First-principles data

Q: What does B3LYP-D4/C-PCM give for the first transition state in the aqueous oxidation of the Si-C bond of Si(OH)F2-CH3 (a cluster model of a low-k organosilicate) by peracetic acid (3 further explicit waters, etchant at 1 mol/L, multistep oxidation; at this point: 2 Si-O bonds form and 3 H transfers)?
A: The Si–C distance to the leaving group is 1.877 angstrom and the magnitude of the imaginary vibrational frequency is 392 cm^-1.

Task: estimate the ωB97X-D3(BJ) result for the first-order saddle point of the gas-phase ligand-exchange reaction Ti(CH3)Cl3 + SiH3N(CH3)2 -> Ti(N(CH3)2)Cl3 + SiH3CH3 (singlet path).
Answer: d(Si–C) of the forming bond 2.06 angstrom and Mayer bond order of the forming Si-C bond 0.70

Q: What does B3LYP-D4/C-PCM give for the first transition state in the aqueous oxidation of the Si-C bond of Si(OSiH3)2(OH)-CH3 (a cluster model of a low-k organosilicate) by H2SO5 (3 further explicit waters, etchant at 1 mol/L, its parts already together, multistep oxidation; at this point: Si-O forms and H transfer)?
A: The Si–C distance to the leaving group is 1.855 angstrom, the magnitude of the imaginary vibrational frequency is 313 cm^-1, the incipient Si–O bond length is 2.070 angstrom and the bond angle between the attacking and departing groups is 84 °.

Q: What does B3LYP-D4/C-PCM give for the second transition state in the aqueous cleavage of the Si-C bond of SiF3-C(SiH3)3 (a cluster model of SiC or SiCO) by HF2⁻ (3 further explicit waters, etchant at 1 mol/L, associative path; at this point: Si-F forms and H transfer)?
A: The Si–C distance to the leaving group is 1.914 angstrom, the magnitude of the imaginary vibrational frequency is 158 cm^-1, the incipient Si–F bond length is 2.288 angstrom and the bond angle between the attacking and departing groups is 179 °.

Task: estimate the ωB97X-D3(BJ) result for the gas-phase SiHCl(CH3)2···AlH3 adduct formed prior to ligand exchange to SiH2ClCH3 and AlH2(CH3) (singlet).
Answer: d(Si–C) for the bond broken by the reaction 1.85 angstrom, silicon-carbon bond order from Mayer analysis for the bond that the reaction breaks 1.17, d(Al–H) for the bond broken by the reaction 1.60 angstrom, aluminum-hydrogen bond order from Mayer analysis for the bond that the reaction breaks 0.93, Si–H distance (bond formed in the reaction) 3.33 angstrom and Si-H Mayer bond order (bond formed by the reaction) 0.00